Q: What does SevenNet-l3i5 (machine-learned potential) give for GeHfO8Zr2 [No. 38]?
A: The ΔH_f is -2.82 eV atom⁻¹.

Q: What does PBE+D3(BJ) give for BInNP [No. 156]?
A: The density is 5.047 g cm⁻³, the average nearest-neighbor distance is 1.997 Å, the lattice parameter along the a axis is 2.902 Å, the c is 15.40 Å and the average In-site bond length (first coordination sphere) is 2.840 Å.

Task: estimate the vdW-DF-cx result for Ga2Se3 [No. 178].
Answer: calculated VBM–CBM gap 1.19 eV
When Ga2Se3 (β, Cc) is measured, the band gap is 1.96 eV (300 K, indirect, electroabsorption).

Q: What does GGA-PBEsol give for Ga2AlAs3 [Imm2] (-1% biaxial strain in the (001) plane) (remark: without LO-TO splitting)?
A: The maximum zone-center phonon frequency (no LO-TO splitting) is 362 cm⁻¹.